PBEsol+D3(BJ)+SOC gives a (112̄0)-oriented surface of rhombohedral LiGeSi (No. 160) (11.6 Å film) a density of states within about 0.2 eV of the Fermi level of 0.326 states/eV per atom.

GGA-PBEsol predicts that hexagonal WMo₃N₄ (No. 187) has a density of states within about 0.2 eV of the Fermi level of 0.355 states/eV per atom, a shear modulus (Hill average) of 240.9 GPa, a Young's modulus (Hill average) of 599.5 GPa, an elastic constant C11 of 674.9 GPa, an elastic constant C12 of 229.8 GPa and an elastic constant C13 of 227.4 GPa.

GGA-PBEsol predicts that orthorhombic HfTiGe₂Si₂ (No. 22) has a density of states within about 0.2 eV of the Fermi level of 0.360 states/eV per atom.

optB88-vdW gives a film, in (101) orientation, of BaCu₂As₂ (about 8 Å thick (on the ordered crystal's own axes), with Bi for the outermost As) a density of states within about 0.2 eV of the Fermi level of 0.599 states/eV per atom.

GGA-PBE predicts that a (010)-oriented surface of orthorhombic gallium (Ga) (No. 64) (7.7 Å film) (remark: doubtful) has a density of states within about 0.2 eV of the Fermi level of 0.439 states/eV per atom.

SCAN predicts that a (100) film of W2MoSi6 (about 12 Å thick ({112} on the underlying tetragonal axes)) has a density of states within about 0.2 eV of the Fermi level of 0.286 states/eV per atom.

r²SCAN gives a film, in (001) orientation, of MoNi (about 11 Å thick ({001} on the underlying tetragonal axes), with W for the outermost Mo) a density of states within about 0.2 eV of the Fermi level of 0.903 states/eV per atom, a spin polarisation near the Fermi level of 1.65 % and a largest spin moment on one atom of 0.842 μB.

r²SCAN gives a (11-20) film of MoN (about 9 Å thick, with W for the outermost Mo) a density of states within about 0.2 eV of the Fermi level of 0.586 states/eV per atom.

optB88-vdW predicts that a 2D sheet of monoclinic MoPtS₃Se (No. 6) (3 layers) has a density of states within about 0.2 eV of the Fermi level of 0.244 states/eV per atom and a largest spin moment on one atom of 0.001 μB.

GGA-PBE gives BC8 germanium a density of states within about 0.2 eV of the Fermi level of 0.190 states/eV per atom.

GGA-PBE gives a film, in (100) orientation, of Pd₃In (about 8 Å thick ({110} on the underlying tetragonal axes)) a density of states within about 0.2 eV of the Fermi level of 0.508 states/eV per atom.

GGA-PBEsol gives a (100)-oriented surface of tetragonal lutetium nickel borocarbide (LuNi₂B₂C) (No. 139) (3.4 Å film) a density of states within about 0.2 eV of the Fermi level of 0.566 states/eV per atom.

GGA-PBEsol predicts that a (110)-oriented surface of tetragonal TiTaNb₂C₄ (No. 99) (6.6 Å film) has a density of states within about 0.2 eV of the Fermi level of 0.285 states/eV per atom.

WC predicts that tetragonal AlCu (No. 123) has a density of states within about 0.2 eV of the Fermi level of 0.361 states/eV per atom.

GGA-PBEsol predicts that a (111)-oriented surface of palladium (Pd) (13.4 Å film) has a density of states within about 0.2 eV of the Fermi level of 2.215 states/eV per atom.

GGA-PBEsol predicts that a (110)-oriented surface of L10 NiCu (13.8 Å film) (remark: doubtful) has a density of states within about 0.2 eV of the Fermi level of 1.258 states/eV per atom.